Formula & Space group & Method & ΔH$_{f}$ [eV atom⁻¹] \\
\hline
monoclinic NbHf & P2$_{1}$/m & HSE06 & 0.11 \\